DFT results

| Compound | Space group | Case | Functional | Remark | Density of states within about 0.2 eV of the Fermi level [states/eV per atom] |
|---|---|---|---|---|---|
| tetragonal Sc₅IrNi₄ (110) surface | P4/mmm | 6.6 Å thin film | GGA-PBEsol | doubtful | 0.745 |
| AuBi | - | thin (110)-oriented layer, ~10 Å thick | HSE06 hybrid DFT | - | 0.518 |
| rhombohedral Y₂PtTe (112̄0) surface | R3m | 8.3 Å thin film | r2SCAN+SOC | - | 0.392 |
| hexagonal ZrRhGa (101̄0) surface | P6̄2m | 18.7 Å thin film | r2SCAN meta-GGA | - | 0.595 |
| tetragonal CaPt₃P (100) surface | I4mm | 8.0 Å thin film | r2SCAN+SOC | - | 0.385 |
| monoclinic Sr₆GeN₂ (010) surface | C2/m | 10.5 Å thin film | r2SCAN meta-GGA | - | 0.494 |
| SrCa2MgAu4 | R-3m | (10-10) surface, 7.2 Å film | r2SCAN meta-GGA | doubtful | 0.521 |
| SbP5 | P21/m | (001) surface, 10.8 Å film | GGA-PBEsol | - | 0.104 |
| monoclinic Ba₆PN₂ | C2/m | - | r2SCAN meta-GGA | - | 0.495 |
| Ba5Sr4Mg | P4/mmm | (110) surface, 9.2 Å film | HSE06 hybrid DFT | doubtful | 1.179 |
| tetragonal Ti₆MoCu | I4/mmm | - | r2SCAN meta-GGA | - | 1.148 |
| PtAl4Ge | P4/mmm | (101) surface, 10.3 Å film | HSE06 hybrid DFT | - | 0.132 |